Calculated properties

V_O defect in the vicinity of the polar-face 4H-SiC/nitrided SiO2 interface, 0.6 Å into the amorphous SiO2 from interface 2, the C face, (000-1), of 4H-SiC against nitrided SiO2, total charge 0, reaction: Si-C + H2 → Si-H + H-C; RPBE (remark: one path at one site in one model; may include a change elsewhere in the stack; the reactants have a lower arrangement; not checked against measurements); EIS − E(site⁰) − E(H2, gas): 0.83 eV